Computed values

According to RPBE on r2SCAN+rVV10 geometries, a shorted capacitor of polar (Pca21) ZrO2 (001) between Ti-ended TiN(111) electrodes (8 cation planes thick, rock-salt TiN strained to fit the film, abrupt single-domain model, polarization counted from cubic fluorite, with 1/2 O removed and 1/2 F added for each outermost cation at its top interface, polarized toward the top interface) (remark: not checked against measurements; includes any change in the interface's reconstruction) has an energy change from the stoichiometric interface (relative to O2 and F2 at 0 K, uncorrected) of 0.30 eV per O replaced.